a dielectric-dependent hybrid + spin-orbit coupling predicts that the BaZr0.75Ti0.25O3/LaLuO3 heterojunction grown on BaZr0.75Ti0.25O3(001) (remark: this method failed a lab check: barrier for electrons) has an Ec(LaLuO3) - Ec(BaZr0.75Ti0.25O3) of 2.796 eV.
r2SCAN with hybrid band edges predicts that the GaN–amorphous Si0.7Ga0.3O1.13N0.48 interface (remark: a learned potential made the glass) has a valence band offset (VBO, barrier for holes) of 0.501 eV.